First-principles data

Calculations on CaB2C2 (Pnnm) with PET-OMAD-S (machine-learned potential) yield a Voigt–Reuss–Hill shear modulus of 101.9 GPa, an aggregate Young's modulus Y (VRH) of 236.6 GPa, a Poisson's ratio νH in the Hill approximation of 0.161, a polycrystalline longitudinal elastic wave velocity vl of 9.793 km s⁻¹, an isotropic aggregate VS of 6.224 km s⁻¹ and a ΘD (elastic) of 921.1 K.
Calculations on tetragonal AlBiO₂S (P4mm) with r2SCAN meta-GGA yield a cell volume per atom of 15.3 A^3/atom.
Calculations on Cu3ScS4 (Cmmm) with PET-OMat-S (machine-learned potential) yield an E_form of -0.59 eV atom⁻¹.
Calculations on POFCl2 (P21/c) (at 6 GPa) with rVV10 yield a lowest zone-center optical phonon frequency (negative if imaginary) of 65.22 1/cm.
With r2SCAN meta-GGA, we obtain for InAl4N2P3 (R3m) (+3% biaxial strain in the (10-10) plane) a lowest zone-center optical phonon frequency (negative if imaginary) of 62.50 1/cm.
Calculations on hexagonal Fe₆SiGe₂ (P6̄2m) with LDA (VWN) yield a calculated bandgap of 0.00 eV.
With HSEsol, we obtain for tetragonal Zr₂Rh (I4/mcm) a calculated bandgap of 0.00 eV. In the lab, it shows a band gap of 0 eV (a metal, no gap).
Calculations on rhombohedral BiLi₂K (R3̄m) with PET-OMAD-S+D3(BJ) (machine-learned potential) yield a Voigt–Reuss–Hill shear modulus of 19.88 GPa, an aggregate Young's modulus Y (VRH) of 42.92 GPa, a c11 of 71.64 GPa, a c12 of 10.51 GPa, a c13 of -7.50 GPa and a c33 of 35.12 GPa.
With DFT (PBEsol), we obtain for rhombohedral Al₂In₂PAs₃ (R3m) (+1.12% shear strain between [1-100] and [11-20]) a lowest zone-center optical phonon frequency (negative if imaginary) of 41.58 1/cm.
With HSE12s, we obtain for BaCaMgAu2 (I-4m2) a density of states within about 0.2 eV of the Fermi energy of 0.547 states/eV per atom.
With DFT (PBEsol), we obtain for α-stannous sulfide (-2% uniaxial strain along [001]) (remark: doubtful: it relaxed to a cell whose proportions differ from the given one's by over 8%; without LO-TO splitting) a highest optical phonon frequency at Γ of 275 1/cm.
Calculations on CaZrIr2 (P4/mmm) (-4.5% biaxial strain in the (001) plane, other dimensions held) with HSE06 hybrid DFT yield a density of states within about 0.2 eV of the Fermi energy of 0.252 states/eV per atom, an E(ε) − E(0) of 85.07 meV atom⁻¹ and a direction-averaged in-plane stress σip (positive for tension) of -17.83 GPa.
With PET-OMat-S (machine-learned potential), we obtain for monoclinic Ba₆Te₂S₃Se (C2) a lowest zone-center optical phonon frequency (negative if imaginary) of 48.13 1/cm.
With r2SCAN meta-GGA, we obtain for cubic CaF₂ (calcium difluoride) (Fm3̄m) (+1.12% shear strain between [110] and [001]) a lowest zone-center optical phonon frequency (negative if imaginary) of 256.8 1/cm, a mean clamped-ion dielectric constant of 2.192 and a polarization-averaged long-wavelength refractive index of 1.480. When unstrained CaF2 (Fm-3m) is measured, the electronic permittivity is 2.056 (at visible frequencies). When unstrained CaF2 (fluorite, Fm-3m) is measured, the refractive index is 1.43 (at 1000 nm).
Calculations on trigonal Sn₃As₂Se₆ (P3̄) with PET-OMat-S (machine-learned potential) yield a c44 of 19.40 GPa, a highest Γ-point phonon frequency of the simulation cell of 239.8 1/cm, a Poisson's ratio νH in the Hill approximation of 0.331, a polycrystalline longitudinal elastic wave velocity vl of 3.039 km s⁻¹, an isotropic aggregate VS of 1.529 km s⁻¹ and a ΘD (elastic) of 166.1 K.
With r2SCAN meta-GGA, we obtain for tetragonal AlAg₂Pd₂ (I4/mmm) (+4.5% shear strain between [100] and [001]) a lowest zone-center optical phonon frequency (negative if imaginary) of 75.69 1/cm.